r2SCAN+rVV10 run on a single Pd adatom on bare TaC(100) (remark: this method missed its lab check on barriers) finished: Ed (hopping, easiest direction) = 0.325 eV
PBEsol run on a single Al adatom on Cu(100) under 3% of biaxial compression (remark: not checked against measurements) finished: Ed (hopping, easiest direction) = 0.512 eV, exchange diffusion barrier with a surface atom = 0.862 eV
HSE06//r2SCAN+rVV10 run on single Au adatom on single-layer WS2 with its in-plane lattice constant expanded by 3% in both directions (remark: the same calculation in r2SCAN+rVV10 missed its lab check on barriers) finished: Ed (hopping, easiest direction) = 0.091 eV
PBEsol run on one adsorbed Ag atom on an Ir(100) substrate (remark: the same calculation in r2SCAN+rVV10 missed its lab check on barriers) finished: Ed (hopping, easiest direction) = 0.536 eV
r2SCAN+rVV10 run on single tungsten adatom on Al(111) whose surface layer is a quarter Ti (remark: not checked against measurements; the added element's arrangement is assumed) finished: Ed (hopping, easiest direction) = 0.851 eV, exchange diffusion barrier with a surface atom = 1.134 eV
HSE06//r2SCAN+rVV10 run on single V adatom on fully H-passivated 4H-SiC(0001), one H on every outermost Si atom (remark: the same calculation in r2SCAN+rVV10 missed its lab check on barriers) finished: Ed (hopping, easiest direction) = 0.115 eV
RPBE run on a single Mg adatom on Ag(111) (remark: the same calculation in r2SCAN+rVV10 missed its lab check on barriers) finished: Ed (hopping, easiest direction) = 0.032 eV
PBEsol run on a single Mn adatom on Ta(110) under 1.5% of biaxial compression (remark: not checked against measurements) finished: Ed (hopping, easiest direction) = 0.364 eV